According to ωB97M-V/SMD//B3LYP-D4 with no outer waters and a literature proton hydration energy, the aqueous half-reaction [Cu(HO2)(H2O2)(O2)(H2O)] + e⁻ ⇌ [Cu(HO2)3(H2O)]⁻ (ligand, in any protonation state: peroxide) (remark: this method missed its lab check; the method's mean absolute error on like measurements is 0.49 V; a ligand is largely a radical, so the oxidation state is only formal) has a standard reduction potential E° versus the standard hydrogen electrode of 0.64 V.
At the ωB97M-V/C-PCM//B3LYP-D4 with no outer waters and a literature proton hydration energy level, the aqueous half-reaction [Ru(C2H6O7P2)(H2O)4]⁺ + e⁻ ⇌ [Ru(C2H6O7P2)(H2O)4] (ligand, in any protonation state: 1-hydroxyethane-1,1-diphosphonate) (remark: the same calculation in ωB97M-V/SMD missed its lab check) shows a standard reduction potential E° versus the standard hydrogen electrode of 0.68 V.